{"formula": "LaAgO3", "sg": "Pnma", "xc": "DFT-r2SCAN", "G-modulus [GPa]": 40, "Young's modulus [GPa]": 107}
{"formula": "Ti3Sn2O10", "sg": "Cmm2", "xc": "DFT-r2SCAN", "theoretical bandgap energy [eV]": 2.2}
{"formula": "Si2(CN2)N2", "sg": "Aea2", "xc": "GW (G₀W₀@r2SCAN)", "theoretical bandgap energy [eV]": 7.2}
{"formula": "Hf2Te", "sg": "C2/m", "xc": "DFT-PBEsol", "G-modulus [GPa]": 44, "Young's modulus [GPa]": 113}